Within rev-vdW-DF2, monoclinic Sn$_{2}$TiPtSe$_{8}$ in P2/m (at 2 GPa) is found to have a N(E) within ~0.4 eV of E$_{F}$ of 0.310 states/eV per atom.